Computed values

[r²SCAN] Ag₂SnSbTe₄ (P2/m), Bi_{Sb} center, 1 in 4: near-Fermi-level density of states (DOS, window half-width ≈ 0.4 eV) = 0.274 states/eV per atom
[MS2] Hf₃NbAl₂C₂ (P3m1): near-Fermi-level density of states (DOS, window half-width ≈ 0.4 eV) = 0.320 states/eV per atom
[optB88-vdW] B2 PdAl (Pm-3m): near-Fermi-level density of states (DOS, window half-width ≈ 0.4 eV) = 0.307 states/eV per atom
[PBEsol] A15 Ta3Au (Pm-3n), Zr substituting for Ta, 1 in 24 (remark: doubtful: the average over energy may be far from the value at the Fermi level itself, and can even change the other way): near-Fermi-level density of states (DOS, window half-width ≈ 0.4 eV) = 1.089 states/eV per atom
[HSE06] CaAuAl (P4/nmm), Pb substituting for Al, 1 in 8: near-Fermi-level density of states (DOS, window half-width ≈ 0.4 eV) = 0.362 states/eV per atom
[r²SCAN] LaSc₅Al₄ (P4/mmm), Sr_{La} center, 1 in 4: near-Fermi-level density of states (DOS, window half-width ≈ 0.4 eV) = 0.639 states/eV per atom
[MS1] V₅Mo (P3̄m1): near-Fermi-level density of states (DOS, window half-width ≈ 0.4 eV) = 1.397 states/eV per atom
[OFR2] Mn₃Cu₃Se₈ (R3̄m): near-Fermi-level density of states (DOS, window half-width ≈ 0.4 eV) = 0.525 states/eV per atom, spin polarisation near the Fermi level = 5.60 %, maximum spin magnetic moment on a single atom = 2.862 μB
[AM05] Ti₃Pt (Pm3̄n), Pb_{Ti} center, 1 in 24: near-Fermi-level density of states (DOS, window half-width ≈ 0.4 eV) = 1.182 states/eV per atom
[HSE06] Pt₆Ni₅Al (C2/m), Ir_{Pt} center (next to 1 Al, 7 Ni and 4 Pt), 16.7% Ir: near-Fermi-level density of states (DOS, window half-width ≈ 0.4 eV) = 0.274 states/eV per atom, spin polarisation near the Fermi level = -15.69 %, net spin magnetization integrated over the cell = 7.954 μB, maximum spin magnetic moment on a single atom = 1.437 μB
[HISS] EuGa2Al2 (I4/mmm), neutral Ga-on-Al antisite, 25-atom cell: near-Fermi-level density of states (DOS, window half-width ≈ 0.4 eV) = 0.246 states/eV per atom, spin polarisation near the Fermi level = 15.41 %, net spin magnetization integrated over the cell = 35.29 μB, maximum spin magnetic moment on a single atom = 6.988 μB
[r2SCAN+rVV10+SOC] Ru3CuAl4 (Pmmm): near-Fermi-level density of states (DOS, window half-width ≈ 0.4 eV) = 0.281 states/eV per atom
[PBEsol] La2Ni2GeSi (P-6m2), Co substituting for Ni (next to 3 Ge), 1 in 8: near-Fermi-level density of states (DOS, window half-width ≈ 0.4 eV) = 0.939 states/eV per atom
[rMS-RPBEl] Zr (Fm-3m), Ti substituting for Zr, 1 in 27: near-Fermi-level density of states (DOS, window half-width ≈ 0.4 eV) = 1.464 states/eV per atom
[HSE06] Y₈Te (P6̄2m), Teᵢ⁰ center, 27-atom cell: near-Fermi-level density of states (DOS, window half-width ≈ 0.4 eV) = 0.825 states/eV per atom
[PBEsol] Tl2TcF6 (P-3m1), Cd substituting for Tl, 1 in 6 (remark: doubtful: the average over energy may be far from the value at the Fermi level itself, and can even change the other way): near-Fermi-level density of states (DOS, window half-width ≈ 0.4 eV) = 0.917 states/eV per atom
[r2SCAN-L] Rh₃Pt₁₃ (Amm2), v_{Rh}⁰ center (next to 11 Pt and 1 Rh), 32-atom cell: near-Fermi-level density of states (DOS, window half-width ≈ 0.4 eV) = 1.553 states/eV per atom
[PBEsol] Fe₃Pt (R3̄m), Pd_{Pt} center, 1 in 8: near-Fermi-level density of states (DOS, window half-width ≈ 0.4 eV) = 0.784 states/eV per atom, spin polarisation near the Fermi level = -43.50 %, net spin magnetization integrated over the cell = 68.97 μB, maximum spin magnetic moment on a single atom = 2.781 μB
[OFR2] Ru₂P₃N (Pm): near-Fermi-level density of states (DOS, window half-width ≈ 0.4 eV) = 0.181 states/eV per atom, enthalpy of mixing ΔH_mix from the Pnnm end members RuN₂ and RuP₂ = 139.9 meV atom⁻¹
[rev-vdW-DF2] Ta₂Se (P4/nmm): near-Fermi-level density of states (DOS, window half-width ≈ 0.4 eV) = 0.607 states/eV per atom
[PBEsol] La₂YPt₂ (P4/mbm): near-Fermi-level density of states (DOS, window half-width ≈ 0.4 eV) = 0.932 states/eV per atom
[SG4] Sn₅Ge₉ (Cm), v_{Sn}⁰ center (site 2 of 5), 42-atom cell: near-Fermi-level density of states (DOS, window half-width ≈ 0.4 eV) = 0.231 states/eV per atom
[HSE06] Ti₂Co₃Si (P6₃/mmc), Hf_{Ti} center, 1 in 12: near-Fermi-level density of states (DOS, window half-width ≈ 0.4 eV) = 0.573 states/eV per atom
[HSE06] CuMn₂Sn₂ (Pmma): near-Fermi-level density of states (DOS, window half-width ≈ 0.4 eV) = 0.345 states/eV per atom, spin polarisation near the Fermi level = -6.80 %, maximum spin magnetic moment on a single atom = 4.141 μB